DFT results

According to HISS, the (110) surface of Cs2Sb in Pnma (8.8 Å film) has a calculated lowest direct band-gap energy E_dir of 0.184 eV.

According to DFT-r2SCAN, tetragonal FeCo2PtNi4 in P4/mmm, No. 123 has a lattice parameter along the a axis of 5.034 Å and a unit-cell edge length c of 3.630 Å.

At the DFT-HSE06 level, monoclinic Ba5BiSbO2 in Cm, No. 8 shows a density of 5.591 g/cm^3, an average nearest-neighbor distance of 2.744 Å, a lattice parameter along the a axis of 14.32 Å, a unit cell dimension b of 5.604 Å, a unit-cell edge length c of 8.089 Å and an interaxial angle β in the conventional cell of 106.2 degrees.

At the DFT (LDA) level, NbMo2 in I4/mmm (remark: doubtful: it includes the strain energy of another functional's geometry) shows an E_form of -0.09 eV per atom.

According to DFT-HSE06, tetragonal Ti2RuNi2Al5 in P4/mmm, No. 123 has a density of electronic states g(E) within roughly 0.2 eV on either side of the Fermi level of 0.401 states/eV per atom.

At the DFT-r2SCAN level, tetragonal Ni3Ga2Al in P4/mmm, No. 123 shows a volume of 11.9 Å³/atom.

At the r²SCAN+rVV10+SOC level, a neutral tantalum-on-vanadium antisite (site 3 of 3) in tetragonal VTaC2 in P4mm, No. 99 (48-atom cell) shows a density of electronic states g(E) within roughly 0.4 eV on either side of the Fermi level of 0.429 states/eV per atom.

At the DFT-r2SCAN level, rhombohedral TiTaCN(11-20) in R3m, No. 160 (7.7 Å film) (remark: doubtful) shows a density of electronic states g(E) within roughly 0.2 eV on either side of the Fermi level of 0.364 states/eV per atom.

At the vdW-DF-cx level, a neutral Al-on-P antisite (site 3 of 7) in In4Ga2AlP7 in Cm (42-atom cell) (remark: doubtful: the moment doesn't fit the electron count, so bands are partly filled on this k-mesh) shows a M_tot per cell of 0.769 Bohr magnetons and a highest spin moment of any atom of 0.187 Bohr magnetons.

At the DFT-HSE06 level, tetragonal SrCo2Ga2(100) in P4/nmm, No. 129 (4.2 Å film) (remark: doubtful: it includes the strain energy of another functional's geometry) shows a surface energy per unit area of 0.19 J m⁻².

According to DFT-HSE06, a neutral aluminum vacancy (site 1 of 6) in monoclinic Al6AsSb5 in Cm, No. 8 (48-atom cell, from the pure elements) (remark: doubtful: it includes the strain energy of another functional's geometry) has an E_f of 3.39 eV.

According to r²SCAN+rVV10, a phosphorus atom occupying a tellurium lattice site (site 1 of 3) in trigonal Ga4Al4Te3Se5 in P3m1, No. 156 (1 in 9) (remark: doubtful: it includes the strain energy of another functional's geometry) has a substitution energy of 0.98 eV.